KAc2AlO5 (I4/mcm) / r²SCAN with spin–orbit coupling / band gap E_g including spin-orbit coupling (r2SCAN) 4.46 eV
C16H14N4O3S (P-1) / r²SCAN with spin–orbit coupling / band gap E_g including spin-orbit coupling (r2SCAN) 1.55 eV
MgTiN2 (I4_1/amd) / r²SCAN with spin–orbit coupling / band gap E_g including spin-orbit coupling (r2SCAN) 0.12 eV
C14H10N2O5Zn (P2/c) / r²SCAN with spin–orbit coupling / band gap E_g including spin-orbit coupling (r2SCAN) 1.96 eV
LaYO2(CN2) (P3m1) / r²SCAN with spin–orbit coupling / band gap E_g including spin-orbit coupling (r2SCAN) 4.23 eV
hexagonal La2O2S / r²SCAN with spin–orbit coupling / band gap E_g including spin-orbit coupling (r2SCAN) 3.34 eV
rock-salt AgCl / r²SCAN with spin–orbit coupling / band gap E_g including spin-orbit coupling (r2SCAN) 1.43 eV [expt.: band gap = 3.2 eV (indirect)]
Nb2Ru2SbAs (Pm) / r²SCAN with spin–orbit coupling / band gap E_g including spin-orbit coupling (r2SCAN) 0.48 eV
C8H10Cl2N6Zn (C2/c) / r²SCAN with spin–orbit coupling / band gap E_g including spin-orbit coupling (r2SCAN) 3.11 eV
Ba2SnS4 (P2_1/m) / r²SCAN with spin–orbit coupling / band gap E_g including spin-orbit coupling (r2SCAN) 2.58 eV
Na4HfTe4 (I-42m) / r²SCAN with spin–orbit coupling / band gap E_g including spin-orbit coupling (r2SCAN) 2.32 eV
C12H12CdN10O2 (P2_1/c) / r²SCAN with spin–orbit coupling / band gap E_g including spin-orbit coupling (r2SCAN) 3.59 eV
YAc(BO3)2 (C2/c) / r²SCAN with spin–orbit coupling / band gap E_g including spin-orbit coupling (r2SCAN) 5.42 eV
KRa2BiO5 (Immm) / r²SCAN with spin–orbit coupling / band gap E_g including spin-orbit coupling (r2SCAN) 1.80 eV
BaZnSe2 (Pnma) / r²SCAN with spin–orbit coupling / band gap E_g including spin-orbit coupling (r2SCAN) 2.19 eV
FrAcO2 (P6_3/mmc) / r²SCAN with spin–orbit coupling / band gap E_g including spin-orbit coupling (r2SCAN) 2.79 eV